r²SCAN predicts that Mg3Si4O10(O2) [Cc] has a magnetization M of 0.00 μ_B/atom. r2SCAN+U gives CuZnMoO5 [C2/m] a magnetization M of 0.00 μ_B/atom.